When YAlN2 [P-4m2] is calculated with mBJ, the conduction-band effective mass is 0.36 m0.
When ordered Mg0.5Zn0.5O [#166] (+2.4% axial strain along [0001] at fixed cross-section) is calculated with GGA-PBEsol, the conduction-band effective mass is 0.25 m0.
When LiAg3H4F8 [#166] (at 3 GPa) is calculated with GGA-PBEsol, the conduction-band effective mass is 0.59 m0.
We ran GGA-PBE on ordered Rb0.5K0.5MgF3 [#225] and found that its conduction-band effective mass is 0.50 m0.
We ran GGA-PBEsol on zinc-blende gallium phosphide [#216] (+2% biaxial strain parallel to (110)) and found that its conduction-band effective mass is 0.19 m0. As measured, unstrained GaP (zincblende, F-43m) has an electron mass of 0.35 m_e (X minimum).
We ran GGA-PBEsol on Mg3P2 (magnesium phosphide) [#164] and found that its conduction-band effective mass is 0.33 m0.
We ran LDA+U on rhodochrosite (manganese carbonate) and found that its conduction-band effective mass is 1.38 m0.
We ran rev-vdW-DF2 on ordered Ga1.5Al0.5BN3 [#38] and found that its conduction-band effective mass is 0.34 m0.